Simulation summary

## the reaction CH3OH* → CH3O* + H* on Rh(211) precovered with 1.7 (Cp) per nm², 1.78 nm² cell
harmonic transition-state theory on RPBE//rev-vdW-DF2 results
remark: the search may have missed a lower arrangement of the layer
log10 k_fwd (s⁻¹) at 200 °C: 7.9
log10 k_fwd (s⁻¹) at 300 °C: 8.8
log10 k_fwd (s⁻¹) at 400 °C: 9.4
log10 of the site-normalized backward rate constant in s⁻¹ at unit coverages, 300 °C: 3.2

## reaction AlH2(iPr-amd)* → AlH2* + iPr-amd* on Al/Cu-terminated η2-CuAl(001) (axes b < c < a), iPr-amd: N,N'-diisopropylacetamidinate
harmonic transition-state theory on optB88-vdW//rev-vdW-DF2 results
remark: the same calculation in rev-vdW-DF2 missed its lab check on barriers; the barrier may be too low, as DFT didn't follow the whole path
log10 k_fwd (s⁻¹) at 200 °C: 4.9
log10 k_fwd (s⁻¹) at 300 °C: 6.3
log10 k_fwd (s⁻¹) at 400 °C: 7.3
log10 of the site-normalized backward rate constant in s⁻¹ at unit coverages, 300 °C: 5.2
log₁₀ of the surface reaction probability per collision from the gas phase at 300 °C: 0.0

## reaction Hf(N(CH3)2)3(Cp)* + H* → Hf(N(CH3)2)2(Cp)* + HN(CH3)2* on Si-terminated HfSi(210) (axes b < c < a)
harmonic transition-state theory on rev-vdW-DF2 results
remark: this method missed its lab check on barriers; only an estimate, as no saddle converged
log10 of the site-normalized forward rate constant in s⁻¹ at unit coverages, 200 °C: -5.6
log10 of the site-normalized forward rate constant in s⁻¹ at unit coverages, 300 °C: -2.5
log10 of the site-normalized forward rate constant in s⁻¹ at unit coverages, 400 °C: -0.4
log10 of the site-normalized backward rate constant in s⁻¹ at unit coverages, 300 °C: -17.1

## N2O* dissociation into N2* + O* on the Mo(110) surface at an acac coverage of 2.3 nm⁻², 1.75 nm² cell, acac: acetylacetonate
harmonic transition-state theory on r²SCAN+rVV10//rev-vdW-DF2 results
remark: the same calculation in rev-vdW-DF2 missed its lab check on clean surfaces' barriers; the layer rearranges into a higher form than its reference, and a lower one may exist; an adsorbed state may be short-lived; it may split as it lands; the layer has a lower arrangement that the search missed
log10 k_fwd (s⁻¹) at 200 °C: 12.6
log10 k_fwd (s⁻¹) at 300 °C: 12.7
log10 k_fwd (s⁻¹) at 400 °C: 12.8

## reaction Co(tmeda)Cl2* → Co(tmeda)Cl* + Cl* on Si-terminated CoSi2(111) precovered with 8.1 H per nm², 1.49 nm² cell, tmeda: tetramethylethylenediamine
harmonic transition-state theory on optB88-vdW//rev-vdW-DF2 results
remark: the same calculation in rev-vdW-DF2 missed its lab check on clean surfaces' barriers; an adsorbed state may be short-lived; it may split as it lands; the layer has a lower arrangement that the search missed; the barrier may be far too high, as the path may not begin at the reactant's lowest pose; the barrier may be far too high, as the top wasn't joined to the reactant; no saddle, as the path falls straight to the products; may be too fast, as any rise to the separated fragments isn't counted
log10 k_fwd (s⁻¹) at 200 °C: 8.4
log10 k_fwd (s⁻¹) at 300 °C: 9.0
log10 k_fwd (s⁻¹) at 400 °C: 9.4

## Al(CH2CHCH2)(N(CH3)2)* → Al(CH2CHCH2)* + N(CH3)2* on the Al-terminated NiAl(100) surface
harmonic transition-state theory on RPBE//rev-vdW-DF2 results
log10 k_fwd (s⁻¹) at 200 °C: 4.8
log10 k_fwd (s⁻¹) at 300 °C: 6.2
log10 k_fwd (s⁻¹) at 400 °C: 7.2
log10 of the site-normalized backward rate constant in s⁻¹ at unit coverages, 300 °C: 6.3

## the reaction CuI* → Cu* + I* on Al-terminated θ-CuAl2(001) precovered with 6.8 CH3 per nm², 1.46 nm² cell
harmonic transition-state theory on rev-vdW-DF2 results
remark: this method missed its lab check on clean surfaces' barriers; the surface itself rearranges; the layer rearranges into a higher form than its reference, and a lower one may exist; no saddle, as the path falls straight to the products
log10 k_fwd (s⁻¹) at 200 °C: 10.4
log10 k_fwd (s⁻¹) at 300 °C: 10.7
log10 k_fwd (s⁻¹) at 400 °C: 10.8
log₁₀ of the reaction probability per gas-surface collision at 300 °C, without blocking by the layer: 0.0

## the reaction NiCp2* → Ni(cyclo[CCHCHCHCH])(Cp)* + H* on Ni/Si-terminated NiSi(111) precovered with 3.9 I per nm², 1.54 nm² cell
harmonic transition-state theory on rev-vdW-DF2 results
remark: this method missed its lab check on clean surfaces' barriers; may be too fast, as any rise to the separated fragments isn't counted
log10 k_fwd (s⁻¹) at 200 °C: 4.5
log10 k_fwd (s⁻¹) at 300 °C: 6.2
log10 k_fwd (s⁻¹) at 400 °C: 7.3

## reaction IrCp(CO)2* → IrCp(CO)* + CO* on Ir(111)
harmonic transition-state theory on RPBE//rev-vdW-DF2 results
remark: an adsorbate's ring lies on the surface, and has nearly left its metal
log10 k_fwd (s⁻¹) at 200 °C: 13.0
log10 k_fwd (s⁻¹) at 300 °C: 13.1
log10 k_fwd (s⁻¹) at 400 °C: 13.1

## reaction Al(C2H5)3* → Al(C2H5)2* + C2H5* on Al-terminated Al3Ti(110) precovered with 5.0 C2H5 per nm², surface cell area 1.4 nm²
harmonic transition-state theory on rev-vdW-DF2 results
remark: this method missed its lab check on clean surfaces' barriers; it may split as it lands; the layer rearranges into a higher form than its reference, and a lower one may exist; may be too fast, as any rise to the separated fragments isn't counted; further bonds break past the saddle
log10 k_fwd (s⁻¹) at 200 °C: -4.9
log10 k_fwd (s⁻¹) at 300 °C: -2.5
log10 k_fwd (s⁻¹) at 400 °C: -0.8

## Pt(acac)2* + O* → Pt(CH3C(O)CHC(CH2)O)(acac)* + OH* on Pt(111), acac: acetylacetonate
harmonic transition-state theory on r²SCAN+rVV10//rev-vdW-DF2 results
remark: the same calculation in rev-vdW-DF2 missed its lab check on barriers; the barrier may be too low, as DFT didn't follow the whole path
log10 of the site-normalized forward rate constant in s⁻¹ at unit coverages, 200 °C: 4.0
log10 of the site-normalized forward rate constant in s⁻¹ at unit coverages, 300 °C: 5.4
log10 of the site-normalized forward rate constant in s⁻¹ at unit coverages, 400 °C: 6.5
log10 of the site-normalized backward rate constant in s⁻¹ at unit coverages, 300 °C: 2.8

## the reaction N2H4* → NH2NH* + H* on Ru(0001) precovered with 5.9 CH3 per nm², 1.02 nm² cell
harmonic transition-state theory on RPBE//rev-vdW-DF2 results
log10 k_fwd (s⁻¹) at 200 °C: 6.9
log10 k_fwd (s⁻¹) at 300 °C: 8.0
log10 k_fwd (s⁻¹) at 400 °C: 8.9
log10 of the site-normalized backward rate constant in s⁻¹ at unit coverages, 300 °C: 1.9

## the reaction SiBr2CH3* → CH3* + SiBr2* on Si-terminated hexagonal MoSi2(10-11)
harmonic transition-state theory on rev-vdW-DF2 results
remark: this method missed its lab check on barriers; only an estimate, as no saddle converged
log10 k_fwd (s⁻¹) at 200 °C: 6.4
log10 k_fwd (s⁻¹) at 300 °C: 7.4
log10 k_fwd (s⁻¹) at 400 °C: 8.2
log10 of the site-normalized backward rate constant in s⁻¹ at unit coverages, 300 °C: 3.1

## Si3H8* → SiH3SiH2* + SiH3* on tetragonal WSi2(112) (Si-terminated) with 14.5 Si/nm² preadsorbed, surface cell area 1.24 nm²
harmonic transition-state theory on r²SCAN+rVV10//rev-vdW-DF2 results
remark: the same calculation in rev-vdW-DF2 missed its lab check on clean surfaces' barriers; the surface itself rearranges; the layer rearranges into a lower form than its reference; an adsorbed state may be short-lived; the search may have missed a lower arrangement of the layer
log10 k_fwd (s⁻¹) at 200 °C: 1.4
log10 k_fwd (s⁻¹) at 300 °C: 3.1
log10 k_fwd (s⁻¹) at 400 °C: 4.4

## the reaction cyclo[C(CH3)N(CH3)SiHN(CH3)]* → cyclo[C(CH3)N(CH3)SiN(CH3)]* + H* on Ni(111)
harmonic transition-state theory on RPBE//rev-vdW-DF2 results
remark: the barrier may be far too high, as the top wasn't joined to the reactant; no saddle, as the path falls straight to the products
log10 k_fwd (s⁻¹) at 200 °C: 7.1
log10 k_fwd (s⁻¹) at 300 °C: 7.9
log10 k_fwd (s⁻¹) at 400 °C: 8.5
log10 of the site-normalized backward rate constant in s⁻¹ at unit coverages, 300 °C: 6.0

## the reaction SiH2I2* → SiHI2* + H* on Si-terminated Mo5Si3(110)
harmonic transition-state theory on rev-vdW-DF2 results
remark: this method missed its lab check on barriers; it probably has a faster way to split; further bonds break past the saddle
log10 k_fwd (s⁻¹) at 200 °C: 5.2
log10 k_fwd (s⁻¹) at 300 °C: 6.6
log10 k_fwd (s⁻¹) at 400 °C: 7.6
log10 of the site-normalized backward rate constant in s⁻¹ at unit coverages, 300 °C: 2.8
log₁₀ of the surface reaction probability per collision from the gas phase at 300 °C: 0.0

## reaction Ti(CH3)2(Cp)* → Ti(CH3)2* + (Cp)* on N/Ti-terminated TiN(100)
harmonic transition-state theory on r²SCAN+rVV10//rev-vdW-DF2 results
remark: the same calculation in rev-vdW-DF2 missed its lab check on barriers; the saddle has no imaginary mode on a rigid slab
log10 k_fwd (s⁻¹) at 200 °C: -3.8
log10 k_fwd (s⁻¹) at 300 °C: -0.6
log10 k_fwd (s⁻¹) at 400 °C: 1.6
log10 of the site-normalized backward rate constant in s⁻¹ at unit coverages, 300 °C: 7.6

## the reaction SiHBr3* → SiHBr2* + Br* on Si-terminated ZrSi2(021) (axes c < a < b)
harmonic transition-state theory on optB88-vdW//rev-vdW-DF2 results
remark: the same calculation in rev-vdW-DF2 missed its lab check on barriers; the saddle is mainly another motion than the bond's breaking
log10 k_fwd (s⁻¹) at 200 °C: 10.5
log10 k_fwd (s⁻¹) at 300 °C: 10.8
log10 k_fwd (s⁻¹) at 400 °C: 11.0
log10 of the site-normalized backward rate constant in s⁻¹ at unit coverages, 300 °C: -3.3
log₁₀ of the surface reaction probability per collision from the gas phase at 300 °C: -1.0

## Si3H8* → SiH3SiH2SiH2* + H* on Cl-precovered, Si-terminated TaSi2(10-12) (9.2 Cl/nm²), surface cell area 1.53 nm²
harmonic transition-state theory on RPBE//rev-vdW-DF2 results
remark: the surface itself rearranges; an adsorbed state may be short-lived; it may split as it lands; the layer has a lower arrangement that the search missed; the layer rearranges into a higher form than its reference, and a lower one may exist; may include a further rebuilding of the surface; the layer is metastable; getting through the layer probably has a higher barrier; the reactant is unbound in this method, so this means little
log10 k_fwd (s⁻¹) at 200 °C: -10.7
log10 k_fwd (s⁻¹) at 300 °C: -6.9
log10 k_fwd (s⁻¹) at 400 °C: -4.3

## reaction CH3* → CH2* + H* on Si-terminated PtSi(011) (axes b < a < c) precovered with 3.8 CH3 per nm², surface cell area 1.58 nm²
harmonic transition-state theory on rev-vdW-DF2 results
remark: this method missed its lab check on clean surfaces' barriers
log10 k_fwd (s⁻¹) at 200 °C: -5.8
log10 k_fwd (s⁻¹) at 300 °C: -2.6
log10 k_fwd (s⁻¹) at 400 °C: -0.4
log10 of the site-normalized backward rate constant in s⁻¹ at unit coverages, 300 °C: 3.8

## reaction Ni(CH2CHCH2)(Cp)* → Ni(CH2CHCH2)* + (Cp)* on Ni-terminated δ-Ni2Si(100) (axes b < a < c) precovered with 4.8 I per nm², surface cell area 1.05 nm²
harmonic transition-state theory on rev-vdW-DF2 results
remark: this method missed its lab check on clean surfaces' barriers; the layer rearranges into a higher form than its reference, and a lower one may exist; may be too fast, as any rise to the separated fragments isn't counted
log10 k_fwd (s⁻¹) at 200 °C: 2.5
log10 k_fwd (s⁻¹) at 300 °C: 4.0
log10 k_fwd (s⁻¹) at 400 °C: 5.1
log₁₀ of the reaction probability per gas-surface collision at 300 °C, without blocking by the layer: -6.8

## dissociation of adsorbed Al(C2H5)F into adsorbed AlF and C2H5 on the Al-terminated Ni2Al3(10-11) surface
harmonic transition-state theory on RPBE//rev-vdW-DF2 results
remark: the barrier may be too low, as DFT didn't follow the whole path
log10 k_fwd (s⁻¹) at 200 °C: 7.1
log10 k_fwd (s⁻¹) at 300 °C: 8.0
log10 k_fwd (s⁻¹) at 400 °C: 8.7
log10 of the site-normalized backward rate constant in s⁻¹ at unit coverages, 300 °C: 4.1

## the reaction TiCpCl3* → TiCpCl2* + Cl* on Si/Ti-terminated Ti5Si3(0001)
harmonic transition-state theory on RPBE//rev-vdW-DF2 results
remark: the program warned about an electronic state; the path may rise further; it probably has a faster way to split; only an estimate, as no saddle converged
log10 k_fwd (s⁻¹) at 200 °C: 12.3
log10 k_fwd (s⁻¹) at 300 °C: 12.3
log10 k_fwd (s⁻¹) at 400 °C: 12.2
log₁₀ of the surface reaction probability per collision from the gas phase at 300 °C: 0.0

## reaction CCHCHCHC* → CHCHCHC* + C* on Ru/Si-terminated CsCl-type RuSi(110) precovered with 14.4 Si per nm², surface cell area 0.97 nm²
harmonic transition-state theory on rev-vdW-DF2 results
remark: this method missed its lab check on clean surfaces' barriers; the surface itself rearranges; the barrier may be too high, as the path starts above the reactants' lowest state; the layer rearranges into a higher form than its reference, and a lower one may exist
log10 k_fwd (s⁻¹) at 200 °C: -4.7
log10 k_fwd (s⁻¹) at 300 °C: -1.6
log10 k_fwd (s⁻¹) at 400 °C: 0.6
log10 of the site-normalized backward rate constant in s⁻¹ at unit coverages, 300 °C: 4.3